Co2Ta9Se6 [P-62m, no. 189] was studied in r2SCAN, where its shear modulus G equals 56.3 GPa, its Young's modulus of elasticity equals 146 GPa, its Poisson's ratio (μ) equals 0.29, its density equals 11.4 g/cm³, its bulk modulus equals 117 GPa and its universal elastic anisotropy index equals 0.13.
Pd9AuZn2 [P4/mmm, no. 123] was studied in r2SCAN, where its shear modulus G equals 42.7 GPa, its Young's modulus of elasticity equals 118 GPa, its Poisson's ratio (μ) equals 0.39, its density equals 12 g/cm³, its bulk modulus equals 173 GPa and its universal elastic anisotropy index equals 1.7.
La2IrPdC [P4/mmm, no. 123] was studied in r2SCAN, where its shear modulus G equals 39.0 GPa, its Young's modulus of elasticity equals 104 GPa, its Poisson's ratio (μ) equals 0.34, its density equals 8.95 g/cm³, its bulk modulus equals 103 GPa and its universal elastic anisotropy index equals 5.4.
ScNi2Ga [Fm-3m] was studied in r2SCAN, where its shear modulus G equals 56.6 GPa, its Young's modulus of elasticity equals 150 GPa, its Poisson's ratio (μ) equals 0.33, its density equals 7.18 g/cm³, its bulk modulus equals 147 GPa and its universal elastic anisotropy index equals 0.71.